crystal	space group	case	functional	remark	result	experiment
CuAgSbO3	Pc	-	r2SCAN50+SOC	-	calculated electronic band gap 5.70 eV	-
C29H23OP	Cc	at p = 2 GPa	TASK	-	calculated direct band gap 4.069 eV	-
FeCo4Pt8	C2/m	at p = 8 GPa	GGA-PBEsol	doubtful: the average over energy may be far from the value at the Fermi level itself, and can even change the other way	electronic density of states near the Fermi level (within about 0.4 eV) 1.074 states/eV per atom	-
Zr8Ir5RhCo2	Cm	-	GGA-PBEsol	-	ΔEf -0.72 eV atom⁻¹	-
Mn2FePb	P4/mmm	-	MACE-MPA-0 (machine-learned potential)	doubtful: it relaxed to a cell whose proportions differ from the given one's by over 8%	VRH shear modulus G 42.96 GPa; Young's modulus (Voigt–Reuss–Hill average) 109.5 GPa; c11 121.7 GPa; c12 65.80 GPa; c13 60.18 GPa; c33 115.3 GPa	-
Ba3SrNi4O8	Imm2	+1% uniaxial strain along [001]	r²SCAN	doubtful	electron band mass 4.90 m₀	-
Ta2Pt	I4/mcm	-	SOGGA	without LO-TO splitting	highest Γ-point phonon frequency 285 cm^-1	-
Mg4Au3Sb	I4/mmm	-	HSE	-	compression modulus 71 GPa	-
Kr (krypton)	Fm-3m	at p = 6 GPa	rVV10	-	calculated electronic band gap 7.25 eV	Kr (solid, Fm-3m) at ambient pressure: band gap 11.7 eV
NaLiZnO2	P3m1	-2.4% uniaxial strain along [0001]	TASK	-	directionally averaged hole effective mass (harmonic mean) 1.521 m₀	-
C4H10Br2CuN10	P-1	at p = 2 GPa	r2SCAN+D3(BJ)	-	wavenumber of the lowest-lying optical phonon at the Brillouin zone centre (negative if imaginary) 66.04 cm^-1	-
dry ice (carbon dioxide)	-	-	r2SCAN+rVV10	-	lattice parameter a 5.403 Å; mass density 1.854 g/cc; average nearest-neighbor distance ⟨dNN⟩ 1.167 Å; shortest interatomic distance involving C 1.167 Å	a = 5.64 Å (cubic), density 1.56 g/cm³ (cubic, 194 K)
V5Ir	Cmmm	-	PET-OMat-S (machine-learned potential)	-	volume per atom 13.5 Å³ per atom	-
C6H14O5	C2	at p = 6 GPa	r2SCAN+D3(BJ)	-	wavenumber of the lowest-lying optical phonon at the Brillouin zone centre (negative if imaginary) 74.94 cm^-1	-
SrV2O4	Cmcm	cell parameters taken from CaV2O4	PET-OMat-S (machine-learned potential)	doubtful: it relaxed to a cell whose proportions differ from the given one's by over 8%	VRH shear modulus G 71.60 GPa; Young's modulus (Voigt–Reuss–Hill average) 191.3 GPa; polycrystalline Poisson's ratio ν (Hill average) 0.336; longitudinal wave velocity of the polycrystalline aggregate 7.335 km/s; vt (polycrystal) 3.646 km/s; Debye temperature from elastic constants 545.0 K	-
Au2CdGeSe2Te2	Fmm2	-	SG4	-	electronic density of states near the Fermi level (within about 0.2 eV) 0.120 states/eV per atom	-
B2PAs	R3m	-2.4% biaxial strain parallel to (10-10)	GGA-PBEsol	without LO-TO splitting	highest Γ-point phonon frequency 820 cm^-1	-
InGaAlN3	P3m1	-	WC	doubtful: it includes the strain energy of another functional's geometry	ΔEf -0.61 eV atom⁻¹	-
In2SbAsS6Se2	P1	-	PET-MAD-S 1.6 (machine-learned potential)	-	volume per atom 28.6 Å³ per atom	-
VN2S6	R3	-	PBEsol+SOC	-	electronic density of states near the Fermi level (within about 0.2 eV) 0.415 states/eV per atom	-
CsSbH	C2/m	-	GGA-PBEsol	doubtful: the gap is so narrow that the bands may be inverted	directionally averaged hole effective mass (harmonic mean) 0.366 m₀	-
trippkeite (copper(II) metaarsenite)	-	-1.5% biaxial strain parallel to (110)	r2SCAN+D3(BJ)	-	lattice parameter a 8.510 Å; lattice constant c 5.451 Å; mass density 4.669 g/cc; average nearest-neighbor distance ⟨dNN⟩ 1.809 Å; shortest bond length from As to its first coordination sphere 1.770 Å; largest As–ligand distance in the first coordination shell 1.822 Å	unstrained CuAs2O4 (trippkeite, P42/mbc): a = 8.57 Å (X-ray powder diffraction), density 4.49 g/cm³ (single crystal)
BaAlBr6	Fm-3m	at 6 GPa	r²SCAN	-	electronic density of states near the Fermi level (within about 0.2 eV) 0.976 states/eV per atom	-
IrCo5	P-62m	-	BEEF-vdW	doubtful: it includes the strain energy of another functional's geometry	ΔEf 0.04 eV atom⁻¹	-